InMg2AgSe4 [Pmn21], (110) face / DFT (r2SCAN) / surface energy γ: 0.4 J m⁻²